First-principles data

We ran rev-vdW-DF2 on TaNb<sub>5</sub>As<sub>2</sub>P<sub>4</sub> (Imm2, no. 44) and found that its density of states within about 0.4 eV of the Fermi level is 0.274 states/eV per atom. We ran PBEsol on VCuI2F (P2/m) and found that its volume is 22.4 Å³ per atom.